{"formula": "(2×2)-O/Ru(0001) (0.25 ML, hcp hollow)", "case": "surface Ru atom (bonded to O and 9 Ru, and to C of the adsorbate; 1.1 Å below the adsorbate-free surface's top heavy atom; one of 2 alike) beside reacted AlHMe2 (split into CH4Al (on O and Ru) and CH3 (on Ru)), coverage 0.99 per nm²", "xc": "PBEsol ΔSCF on r2SCAN+rVV10 geometries", "remark": "its lab check passed, but had no case like this; other products may be lower", "Fermi-referenced Ru 3d5/2 XPS binding energy calibrated to a single measured peak [eV]": 280.13, "EB(Ru 3d5/2) − EB(substrate Ru 3d5/2) [eV]": 0.14}